Rb<sub>2</sub>LiScCl<sub>6</sub> (Fm-3m) was studied in r2SCAN meta-GGA, where its magnetic moment equals 0.00 μB per atom.
Within r2SCAN+rVV10 with independent particles and HSE06's gap, at 589 nm, Ba2NH (R-3m) (gap: HSE06, wavelength: 589, thickness: 500) is found to have a refractive index n at 589 nm (below the direct band gap) of 2.74 and an optical birefringence at λ = 589 nm (provided ħω is below the direct bandgap) of 0.009.
TiSnO<sub>3</sub> (R-3) was studied in DFT (PBE), where its atomic volume equals 17.7 Å³ per atom.
Within r2SCAN meta-GGA, NaSrN (P4/nmm) is found to have a magnetic moment of 0.00 μB per atom.
Cu2Mn3O8 (R3m) was studied in r2SCAN+U, where its computed band-gap energy equals 0.14 eV.
Within r2SCAN+rVV10, Cs2SnGeBr6 (R3m) is found to have a heat of formation of -1.29 eV per atom.
SnF<sub>4</sub> (tin(IV) fluoride) (Fdd2) was studied in r2SCAN+rVV10, where its magnetic moment equals 0.00 μB per atom.
Within r2SCAN+D4, AgBiSCl<sub>2</sub> (Cmcm) is found to have a magnetic moment of 0.00 μB per atom.
CsCu<sub>2</sub>ICl<sub>2</sub> (Cmcm) was studied in r2SCAN+rVV10, where its volumetric mass density equals 4.60 g/cm^3, its E<sub>hull</sub> (compound itself excluded from the hull) equals 8 meV per atom and its cohesive energy of the solid equals 3.26 eV per atom.
BaAu2SiS4 (I222) was studied in r2SCAN+rVV10, where its atomic volume equals 24.0 Å³ per atom.
Within the Bethe-Salpeter equation (on r2SCAN's bands), Tl<sub>3</sub>InCl<sub>6</sub> (P2<sub>1</sub>/c) (gap: HSE06) is found to have a BSE binding energy of the lowest singlet exciton of 0.564 eV and a singlet–triplet exchange splitting of the lowest exciton of 155.4 meV.
Within r2SCAN meta-GGA, GeAs (C2/m) is found to have an atomic volume of 24.9 Å³ per atom.
NiGeO3 (R3c) was studied in a study of an altermagnet's splitting in HSE06 (with r2SCAN+U's k-mesh correction) (remark: from a coarse k-mesh), where its average altermagnetic splitting ⟨ΔE⟩ from HSE06 equals 0.035 eV.
Within r2SCAN meta-GGA, CaCO<sub>2</sub>(SO<sub>4</sub>) (C2) is found to have a magnetic moment of 0.00 μB per atom.
LuOF (P4/nmm) was studied in DD-r2SCANH with spin-orbit coupling, where its computed band-gap energy equals 7.78 eV.
Within DD-r2SCANH with spin-orbit coupling, BaAuSeF (Cmme) is found to have a computed band-gap energy of 2.76 eV.
Within r2SCAN meta-GGA, HfBe<sub>2</sub> (P6<sub>3</sub>/mmc) is found to have a maximum local magnetic moment of 0.27 Bohr magnetons, a saturation magnetization of 0.00 T, a magnitude of the spin polarisation P at the Fermi energy of 0.0 % and a magnetic energy difference ΔE = E<sub>other</sub> − E<sub>FM</sub> (lowest-energy other order) of -14 meV per magnetic atom.
Within the learned potential PET-OMATPES, at its own relaxed structure and not DFT's, Ce<sub>2</sub>Re<sub>2</sub>Mn<sub>6</sub>Al<sub>9</sub> (R-3m) is found to have an equilibrium volume predicted by a machine-learned interatomic potential of 16.52 Å³ per atom, a MLIP formation energy (MLIP-relaxed structures) of -0.362 eV per atom and a MLIP energy above competing phases (MLIP-relaxed structures) of 50 meV per atom.
Nb<sub>2</sub>Ru<sub>3</sub>GeSi (R3m) (spin polarization neglected) was studied in r2SCAN meta-GGA, where its heat of formation equals -0.51 eV per atom.
SiCl2 (R-3) was studied in r2SCAN+D4, where its volumetric mass density equals 1.90 g/cm^3 and its E<sub>hull</sub> (compound itself excluded from the hull) equals 92 meV per atom.
Within r2SCAN meta-GGA, CeIr<sub>2</sub>B<sub>2</sub> (Fddd) is found to have a maximum local magnetic moment of 0.96 Bohr magnetons, a saturation magnetization of 0.17 T and a magnitude of the spin polarisation P at the Fermi energy of 29 %.
KBiFe<sub>2</sub>O<sub>5</sub> (Pbcn) was studied in r2SCAN+rVV10, where its maximum local magnetic moment equals 3.49 Bohr magnetons, its saturation magnetization equals 0.00 T and its magnetic energy difference ΔE = E<sub>other</sub> − E<sub>FM</sub> (lowest-energy other order) equals -399 meV per magnetic atom.
Within r2SCAN+rVV10, RbTcCl<sub>5</sub> (C2/c) is found to have a computed band-gap energy of 1.31 eV.
Within a test of r2SCAN+U's magnetic order (no splitting calculated), RbMnZrF<sub>7</sub> (Cmcm) is found to have an average altermagnetic splitting ⟨ΔE⟩ from HSE06 of 0.000 eV.